Calculated properties

| Compound | Space group | Theory | Result |
|---|---|---|---|
| SrTiN₂ | I4̄2d | DFT (PBEsol) | one-third of the trace of the high-frequency dielectric tensor 7.081; polarization-averaged long-wavelength refractive index 2.661; linear birefringence (e-ray index minus o-ray index) -0.125 |
| chalcopyrite magnesium silicon arsenide | - | SevenNet-l3i5+D3(BJ) (machine-learned potential) | V/N 23.1 Å³ per atom |